Calculated properties

According to PET-OMat-S (machine-learned potential), a neutral Hf vacancy in HfTi3C2 in P63/mmc (48-atom cell, from the pure elements) has a ΔEf of 1.97 eV.
According to SevenNet-l3i5 (machine-learned potential), BiAs3Se3O4 in Amm2, no. 38 has a highest zone-center phonon frequency of the computed cell of 458.1 cm-1.
At the DFT-HSE06 level, Rh3Al4 in R-3m (remark: doubtful: it includes the strain energy of another functional's geometry) shows an E_f of -1.13 eV per atom.
At the MACE-MPA-0 (machine-learned potential) level, Ba2HfOS3 in Immm, no. 71 shows a modulus of rigidity (Hill average) of 26.69 GPa, a VRH Young's modulus of 69.78 GPa, a Poisson's ratio from the Hill-averaged bulk and shear moduli of 0.307, an isotropic aggregate VP of 4.177 km s⁻¹, a transverse elastic wave velocity in the polycrystal of 2.204 km s⁻¹ and a θD from the mean sound velocity of 252.9 K.
According to rev-vdW-DF2, a neutral O interstitial in Mo2STe3 in P3m1 (24-atom cell) has a maximum host-atom displacement Δr_max of 0.381 Å.
According to DFT-PBEsol, MnCr2GeS6 in R3 has a density of states N(E) averaged over approximately EF ± 0.4 eV of 0.460 states/eV per atom, a spin polarization around the Fermi energy of -58.91 % and a largest single-site spin moment (m_max) of 2.457 μB.
At the DFT-PBEsol level, neutral H in an interstitial position (H_i) in LuPb2SbO6 in C2/m, no. 12 (30 atoms/cell) (remark: doubtful: the cell's symmetry or starting geometry may have kept it from a lower structure) shows a net μ_spin per cell of 1 μB and a largest single-site spin moment (m_max) of 0.417 μB.
According to DFT-r2SCAN, a neutral H interstitial in Ba3PdSn3 in P-1 (28-atom cell) (remark: doubtful: this method may have relaxed the cell to another structure than the given one) has a density of states N(E) averaged over approximately EF ± 0.4 eV of 0.393 states/eV per atom.
At the DFT-PBEsol level, the (110) surface of MnGa2O4 in C2/m, no. 12 (film thickness 8.6 Å) (remark: not the ground state) shows a surface energy σ of 0.94 J m-2.
According to DFT-r2SCAN, a neutral native O interstitial (O_i) in LaIrSbO6 in P312, no. 149 (27 atoms/cell) has a density of states N(E) averaged over approximately EF ± 0.4 eV of 0.179 states/eV per atom, a spin polarization around the Fermi energy of -69.01 %, a net μ_spin per cell of 3 μB and a largest single-site spin moment (m_max) of 0.540 μB.
According to DFT (LDA), a neutral Si antisite on the Sn site (SiSn) (site 1 of 3) in Sn3Ge9Si2 in P1, no. 1 (28 atoms/cell) has a theoretical highest occupied to lowest unoccupied eigenvalue gap of 0.000 eV.
According to B1WC, In6AlSb7 in Imm2 has a theoretical largest spacing between adjacent energy levels near the Fermi level of 0.434 eV and a theoretical highest occupied to lowest unoccupied eigenvalue gap of 0.434 eV.